First-principles data

[DFT-r2SCAN] MgZn2S2Se(100) surface (Imm2), 3.9-Å-thick slab: VBM depth below vacuum = 6.4 eV
[DFT-r2SCAN] ZrNi2Si2 (I4/mmm), cadmium substitutional on zirconium, 1 of 5 replaced: unit-cell parameter a = 3.791 angstrom, c = 9.540 angstrom, average nearest-neighbor distance at the 16-coordinate dopant site = 2.988 angstrom, relative change in volume per atom = 1.100 %
[rVV10] GeO (Pca21), Br substituting for O, 1 in 16: total spin magnetic moment of the cell = 1 μB, maximum site-projected spin moment = 0.109 μB
[PBEsol+SOC] andalusite (Al2SiO5), gallium substitutional on silicon, 1 of 4 replaced: total spin magnetic moment of the cell = 0.999 μB, maximum site-projected spin moment = 0.448 μB, magnitude of the largest atomic orbital magnetic moment = 0.002 μB
[PET-MAD-S 1.6 (machine-learned potential)] Pb3GeSn8S8Te2Se2 (Cm): ΔH_f = -0.4 eV per atom
[DFT-PBEsol] Mg2Rh5CoB2 (P4/mbm): average DOS within approximately ±0.4 eV of the Fermi level = 0.565 states/eV per atom, spin polarization ratio near the Fermi energy = -34.55 %, maximum site-projected spin moment = 2.032 μB
[DFT-r2SCAN] Hf2InC (R3m), Ti substituting for Hf (site 1 of 2), 1 in 14: substitution energy E_sub = 0.2 eV
[DFT-r2SCAN] MnHfF6 (R-3): calculated largest gap near E_F = 3.967 eV, calculated gap between the highest occupied and lowest unoccupied levels = 3.967 eV
[DFT-r2SCAN] B2 iron monoaluminide, niobium substitutional on iron, 1 of 16 replaced (remark: doubtful): average DOS within approximately ±0.4 eV of the Fermi level = 0.497 states/eV per atom, spin polarization ratio near the Fermi energy = -53.02 %, total spin magnetic moment of the cell = 20.52 μB, maximum site-projected spin moment = 2.500 μB
[DFT-PBEsol] Cu2HgSiS2Se2 (Fmm2): ΔH_f = -0.4 eV per atom
[DFT-r2SCAN] V2RhGa (I4/mmm), In substituting for Ga, 1 in 8: substitution energy E_sub = 1.3 eV
[DFT-r2SCAN] CsLiHgSe2 (Cmme), indium substitutional on mercury, 1 of 6 replaced: calculated largest gap near E_F = 1.556 eV, calculated gap between the highest occupied and lowest unoccupied levels = 0.000 eV